Within transition-state theory on r²SCAN+rVV10 (no better than guessing on published processes), the initial uptake of bis(ethylcyclopentadienyl)ruthenium after the inhibitor bis(dimethylamino)dimethylsilane (100 Pa; a layer with a one-molecule gap in each cell wherever it stays, which leaves SiOCH with none) on uncovered W(110) compared with a SiOCH surrogate, methylated amorphous SiO2 carrying 2.8 Si-bound CH3 and 1.4 OH per nm² (P_prec = 10 Pa) (remark: this method missed its lab check on sticking probabilities; first steps on ideal surfaces, not a film's selectivity; one patch of a glass that a learned potential made; the limits are for a further step that takes 1 s or no time; the slab may have a lower form; this approach missed its lab check on selectivity; uptake on SiOCH may be too high; uptake on W(110) may be too high) is found to have a lower limit of log10 of the uptake-rate ratio W(110)/SiOCH at 150 °C of 18.8 and an upper limit of the common logarithm of the uptake rate on W(110) divided by that on SiOCH, 150 °C of 22.8.